| compound | space group | case | method | remark | energy of substitution [eV] |
|---|---|---|---|---|---|
| trigonal Nb2MoSe2Te4 | P3m1, #156 | P_Se (site 1 of 2), 1/8 substitution | rVV10 | doubtful: the cells may differ in a second way, such as a distortion that only some of them made, so their differences needn't come from the stated change | 0.89 |
| hexagonal La-Co compound LaCo | P63/mmc, #194 | Ir_Co, 1/16 substitution | SevenNet-l3i5 (machine-learned potential) | - | -1.26 |
| tetragonal Ca-Hf-Ir compound CaHf2Ir2 | I4/mmm, #139 | Zr_Hf, 1/10 substitution | hybrid DFT (HSE06) | - | 0.10 |
| ZnInGeAs3 | Cm | Bi substituting for Zn, 1 in 6 | r2SCAN+SOC | doubtful: it includes the strain energy of another functional's geometry | 2.46 |
| wurtz-stannite Cu2CdSiSe4 | - | Te_Cu, 1/8 substitution | DFT (LDA) | doubtful: it includes the strain energy of another functional's geometry | 2.28 |
| beta-B3Si | - | vanadium substitutional on Si (site 1 of 2), 1/8 substitution | DFT (r2SCAN) | - | 2.34 |
| orthorhombic ordered Ga0.75Al0.25Sb | C2221, #20 | Pb_Al, 1/4 substitution | mBEEF | doubtful: it includes the strain energy of another functional's geometry | 1.34 |
| NbVC | P3m1 | P substituting for C (next to 6 V), 1 in 12 | hybrid DFT (HSE06) | - | 0.76 |
| trigonal ordered Cd0.875Zn0.125Se0.625Te0.375 | P3m1, #156 | Bi_Se (site 3 of 5), 1/15 substitution | optPBE-vdW | doubtful: it includes the strain energy of another functional's geometry | 2.27 |
| hexagonal Zr-Co-Pb compound Zr5CoPb3 | P63/mcm, #193 | Pt_Co, 1/4 substitution | PET-OMat-S (machine-learned potential) | - | -1.14 |
| rhombohedral magnesium gallium nitride Mg6Ga5N | R-3c, #167 | Si_Ga (10-fold site), 1/10 substitution | DFT-PBEsol | - | 0.55 |
| tetragonal Co-Pt-Zn compound CoPtZn2 | P4/mmm, #123 | Ni_Zn, 1/16 substitution | DFT (r2SCAN) | - | 0.47 |
| cubic ReO3 | - | As_O, 1/24 substitution | hybrid DFT (HSE06) | doubtful: it includes the strain energy of another functional's geometry | 4.99 |
| monoclinic lead tin selenide Pb2SnSe3 | P2/m, #10 | S_Se (site 3 of 4), 1/12 substitution | hybrid DFT (HSE06) | doubtful: the cells may differ in a second way, such as a distortion that only some of them made, so their differences needn't come from the stated change | 0.07 |
| RbCuO | I4/mmm | Zn substituting for Cu, 1 in 12 | BEEF-vdW | doubtful: it includes the strain energy of another functional's geometry | 0.60 |
| orthorhombic calcium palladium antimonide CaPd2Sb | Pnma, #62 | Sr_Ca, 1/8 substitution | DFT (r2SCAN) | - | 0.00 |
| tetragonal tantalum phosphide TaP | I41md, #109 | Bi_P, 1/18 substitution | rev-vdW-DF2 | doubtful: it includes the strain energy of another functional's geometry | 4.43 |
| monoclinic vanadium sulfide V5S8 | C2/m, #12 | Sc_V (site 1 of 3), 1/10 substitution | PET-OMat-S (machine-learned potential) | - | -1.96 |
| ZnAl2O4 spinel | Fd-3m | Be substituting for Zn, 1 in 8 | DFT-PBEsol | - | -1.79 |
| HfTi5N5 | C2/m | W substituting for Hf, 1 in 4 | MACE-MPA-0 (machine-learned potential) | - | 2.74 |
| trigonal Zr2TaC2N | P3m1, #156 | Si_C (next to 3 Ta and 3 Zr), 1/8 substitution | hybrid DFT (HSE06) | - | 3.40 |
| monoclinic potassium titanium oxide K2Ti2O5 | C2/m, #12 | P_O (next to 1 Ti), 1/20 substitution | hybrid DFT (HSE06) | - | 5.70 |
| Hg2Zn5Se2Te5 | P1 | Bi substituting for Hg (next to 4 Te), 1 in 4 | PET-OMAD-S (machine-learned potential) | - | 0.89 |
| monoclinic ordered In0.5Al0.5P0.625Sb0.375 | Pm, #6 | Ge_P (site 4 of 5), 1/10 substitution | DFT-PBEsol | doubtful | 1.01 |
| rhombohedral CoTl2GeO6 | R3, #146 | Si_Tl (site 2 of 2), 1/8 substitution | DFT (r2SCAN) | - | -4.08 |
| Nb3WMo2Co7 | R3m | Ti substituting for Mo (8-fold site), 1 in 8 | DFT-PBEsol | - | -0.51 |
| tetragonal Mn-Zn-Ga compound MnZnGa2 | P4/mmm, #123 | Hg_Zn, 1/8 substitution | mBEEF | doubtful: it includes the strain energy of another functional's geometry | 0.81 |
| monoclinic SrB2S4 | Cc, #9 | Cl_S (site 2 of 4), 1/24 substitution | DFT-PBEsol | - | 1.42 |
| MgCd3Te4 | P-43m | S substituting for Te, 1 in 16 | DFT-PBEsol | - | -0.51 |
| tetragonal ordered Ge0.625Si0.375 | P-4m2, #115 | In_Ge (site 3 of 3), 1/20 substitution | DFT (r2SCAN) | - | 0.75 |
| SrIn2SnO6 | R3 | Ba substituting for Sr, 1 in 4 | hybrid DFT (HSE06) | doubtful: it includes the strain energy of another functional's geometry | 0.56 |
| trigonal ZrSnS2Te2 | P3m1, #156 | Fe_Sn (next to 6 Te), 1/8 substitution | hybrid DFT (HSE06) | doubtful: it includes the strain energy of another functional's geometry | -0.29 |